DFT results

The band of the bend of NH bonded to three Al (the 2nd highest in wavenumber of 3 such; one mode per cell) at the reacting site after the step N-H* + HfCl4 → N-HfCl3* + HCl on saturated AlN(10-10) with one Al–NH2 bond per topmost Al and one N–H bond per topmost N (cell area 0.9 nm²) was studied in rev-vdW-DF2 (remark: not checked against measurements; the product may have lower forms), where its infrared intensity per cell for polarization perpendicular to the surface equals 6.3 km/mol.
An O atom (bonded to H and C) of gaseous propionic acid (EtCOOH) (molecule in isolation) was studied in HSE06 ΔSCF on r2SCAN+rVV10 geometries, where its O 1s CEBE (vs. vacuum, calibrated to one measured line) equals 540.02 eV and its O 1s BE shift from O with 2 bonded H neighbors in H2O vapor equals 0.12 eV.
Within rev-vdW-DF2, the reaction Al(acac)(CH3)* → Al(acac)* + CH3* on Ni(111) (acac: acetylacetonate) (remark: this method missed its lab check; the barrier may be too low, as DFT didn't follow the whole path) is found to have a reaction barrier measured from the adsorbed reactant of 0.90 eV.
the decomposition of surface-bound Al(CH3)2I to surface-bound Al(CH3)2 and iodine adatom on Cu(111) was studied in r2SCAN+rVV10//rev-vdW-DF2 (remark: this method puts whole depositions too far uphill), where its reaction energy with each species adsorbed separately equals 0.09 eV.